Calculated properties

With HSE06, we obtain for K3Sr16Sm5Sb2S22 (Cm) (remark: 4f levels left out) a calculated band gap E_g of 1.8 eV. Calculations on BaAg(SO4)2 (C2/m) with HSE06 yield a calculated band gap E_g of 2.2 eV. Calculations on AuSbTeO6 (C2) with HSE06 yield a calculated band gap E_g of 1.5 eV. With HSE06+D3, we obtain for Li2HfI6 (R-3) a calculated band gap E_g of 2.9 eV. Calculations on La2O2(CO3) (C2/c) with HSE06 yield a calculated band gap E_g of 5.5 eV. Calculations on Zn4PSeSCl (Pc) with HSE06 yield a calculated band gap E_g of 2.7 eV. Calculations on (COS)(CO2)7 (P1) with HSE06 yield a calculated band gap E_g of 6.7 eV. Calculations on AgCu2VTe4 (P-42m) with HSE06 yield a calculated band gap E_g of 1.2 eV. Calculations on Sn3I4Br2 (Fdd2) with HSE06 yield a calculated band gap E_g of 2.4 eV. Calculations on tetragonal PbTiO3 (P4mm) with r2SCAN+rVV10 yield a calculated band gap E_g of 2.0 eV. Calculations on YInS2 (R-3m) with HSE06 yield a calculated band gap E_g of 1.5 eV. Calculations on InCrNbO7 (P-3) with DD-r2SCANH with spin-orbit coupling yield a calculated band gap E_g of 4.3 eV. Calculations on GdBO3 (R-3c) with HSE06 yield a calculated band gap E_g of 6.7 eV. With r²SCAN, we obtain for Ti2Nb3O7(PO4)3 (P2/c) a calculated band gap E_g of 2.8 eV. With DD-r2SCANH with spin-orbit coupling, we obtain for Cs2TcO3F3 (P63mc) a calculated band gap E_g of 6.7 eV. Calculations on Zn16(O2)2(OH)15F13 (P1) with HSE06 yield a calculated band gap E_g of 4.3 eV. Calculations on GaAlS3 (Cmc2_1) with HSE06 yield a calculated band gap E_g of 3.5 eV. Calculations on NaTaO2 (P6_3/mmc) with HSE06 yield a calculated band gap E_g of 2.4 eV. Calculations on LaGd5Al6O18 (P321) with r²SCAN yield a calculated band gap E_g of 4.4 eV. Calculations on chalcopyrite In0.5Ga0.5As with r²SCAN yield a calculated band gap E_g of 0.4 eV. Experiment gives In0.5Ga0.5As (alloy, F-43m) a band gap of 0.81 eV. With HSE06+D3, we obtain for gallium monoiodide (Cmcm) a calculated band gap E_g of 1.7 eV. Calculations on BiAl2O3F3 (P6_3cm) with HSE06 yield a calculated band gap E_g of 6.2 eV. Calculations on TlMg3Zn8Te12 (P1) with HSEsol yield a calculated band gap E_g of 0.8 eV. With r2SCANh, we obtain for Ag15InSn7TcSe8S16 (P1) a calculated band gap E_g of 1.0 eV. Calculations on Lu3InN4 (P2/c) with r²SCAN yield a calculated band gap E_g of 1.5 eV. With DD-RSH-CAM with spin-orbit coupling, we obtain for GeSe2 (P21/c) a calculated band gap E_g of 2.6 eV. Measurements on GeSe2 (amorphous) find an optical gap of 2.2 eV (optical absorption). With r2SCANh, we obtain for BaMg5Ge3 (Pnma) a calculated band gap E_g of 0.5 eV. With HSE06, we obtain for Ga24NbB7N32 (P1) a calculated band gap E_g of 1.5 eV. With HSE06, we obtain for PrPaO4 (R-3m) (remark: 4f levels left out) a calculated band gap E_g of 5.0 eV. Calculations on BeCd7SnSi7As12P4 (P1) with B3LYP yield a calculated band gap E_g of 1.7 eV. Calculations on Zr2CuSb3 (P-4m2) with HSE06 yield a calculated band gap E_g of 0.0 eV. With r²SCAN, we obtain for Mg6SnO8 (Fm-3m) a calculated band gap E_g of 4.7 eV.